- a rearranged form of amorphous Al2O3 with OH, after replacing 0.9 OH per nm² by F, 1.11 nm² cell: r²SCAN+rVV10 (remark: one patch of a glass that a learned potential made) mean Bader charge before the modification (surface Al bonded to 1 F of the added atoms) 2.57 e, mean Bader charge after the modification (surface Al bonded to 1 F of the added atoms) 2.58 e, mean length of the intact back bonds to O before the modification (surface Al bonded to 1 F of the added atoms) 1.824 Å, mean length of the intact back bonds to O after the modification (surface Al bonded to 1 F of the added atoms) 1.818 Å
- amorphous HfO2 with 6.7 OH per nm², tricarbonyl(trimethylenemethane)ruthenium adsorbed, 1.19 nm² cell: r²SCAN+rVV10 (remark: one patch of a glass that a learned potential made) change in the cell's dipole moment on adsorption (positive if its positive end points outward) -0.07 e Å, zero-point correction to the adsorption energy 0.02 eV, harmonic entropy of adsorption (250 °C, 1 bar) -174 J/(mol K)
- the reaction Ti(CH3C(CH2)CH3)I3* → TiI3* + CH3C(CH2)CH3* on Al-terminated Al3Ti(110): harmonic transition-state theory on r²SCAN+rVV10//rev-vdW-DF2 (remark: the same calculation in rev-vdW-DF2 missed its lab check on barriers; may include the slab's own magnetism; the saddle has no imaginary mode on a rigid slab) log10 of the forward rate constant in s⁻¹ (200 °C) 10.7, log10 of the forward rate constant in s⁻¹ (300 °C) 11.2, log10 of the forward rate constant in s⁻¹ (400 °C) 11.5
- substitutional Hf on the Ti site in amorphous TiN, mean over sites: r2SCAN (remark: not checked against measurements; a learned potential made the glass; sites were chosen for an easy hop of the host's atom) binding energy to a neighbouring Ti vacancy (positive if they attract) 0.15 eV, barrier to hop into a neighbouring Ti vacancy 1.75 eV, activation energy of the vacancy hop relative to Ti's own (barrier difference less binding) 0.28 eV
- gaseous SiF(OMe)3, name: fluorotrimethoxysilane: binary-encounter-Bethe (BEB) theory on Hartree-Fock orbitals with an ωB97M-V threshold (remark: not checked against measurements) total electron-impact ionization cross section at 100 eV 15.4 Å², total electron-impact ionization cross section at 200 eV 13.1 Å², total electron-impact ionization cross section at 500 eV 8.07 Å², total electron-impact ionization cross section at 1000 eV 4.99 Å²
- cubic Mo (space group Im-3m), under a constant hydrostatic tension of 2 GPa, in shear on (112) along [-1-11], other stresses relaxed, stress and strain counted from the hydrostatic state: RPBE (remark: not checked against measurements) ideal shear strength (first peak of the true stress) 14.5 GPa, engineering shear strain at the peak stress 17.5 %
- amorphous ternary oxide containing gallium and zinc in a mole ratio of 2 to 1, Zn atom (bonded to 5 O; 2.91 Å from the defect) at an O vacancy holding two H (charge +2; as one H on metal and a hydroxyl; the missing O was bonded to 3 Ga; nearest metals Ga at 1.6 Å, Ga at 2.0 Å, Ga at 2.3 Å, Zn at 3.1 Å and Ga at 3.2 Å): r2SCAN (remark: such values missed their lab check; a learned potential made the glass; the sign means little, as η is near 1) quadrupole coupling C_Q of ⁶⁷Zn -16.6 MHz, field-gradient asymmetry η 0.96
- gas-phase reaction HfCpCl3 + HOSiH2OSiH2OH → Hf(OSiH2OSiH2OH)CpCl2 + HCl, second reactant: a molecular model of a pair of neighbouring silanols; surface modeled: silica: ωB97X-D3(BJ) Hf-O distance (new bond in the first product) 1.93 Å, Hf-O Mayer bond order (new bond in the first product) 1.03, H-O distance (new bond in the first product) 0.97 Å, H-O Mayer bond order (new bond in the first product) 0.90, Hirshfeld charge on the Hf in the first product 0.64 e, H-Cl distance (new bond in the second product) 1.28 Å
- amorphous InGaZnO₄ with a low mass density of 5.53 g cm⁻³, metal with a share of the trapped electrons at an O vacancy holding one H (charge -1; with two electrons trapped on metals): HSE06 ΔSCF on r²SCAN geometries (remark: not checked against measurements; a learned potential made the glass; without the cell's charged background, about 0.2 eV higher per unit of positive charge; some sites may ionize in a larger cell; some sites aren't minima in HSE06; some sites include a lasting rearrangement of the glass; most sites are probably less stable than at charge +1) core-level Zn 2p binding-energy shift (relative to its element's mean in the defect-free film, lowest of 10 sites where that is Zn) -0.76 eV, core-level Zn 2p binding-energy shift (relative to its element's mean in the defect-free film, highest of 10 sites where that is Zn) 0.64 eV
- Br-atom loss on electron ionization of gaseous TeBr₄ (products: TeBr₃⁺ + Br + 2 e⁻): B2GP-PLYP-D3(BJ)//ωB97X-D3(BJ) (remark: not checked against measurements) thermochemical threshold energy at 0 K 9.38 eV
- bulk Cu (space group Fm-3m), etch reaction Cu(s) + 2 HCOOH(g) → Cu(HCOO)2(g) + H2(g): r²SCAN+rVV10 overall reaction energy per atom removed 1.66 eV
- β-ZrSi (space group Cmcm): r2SCAN (remark: not checked against measurements) ballistic conductance per area (across the (111) plane) 0.313 ×10¹⁵ S/m², ballistic conductance per area (mean over all planes) 0.322 ×10¹⁵ S/m²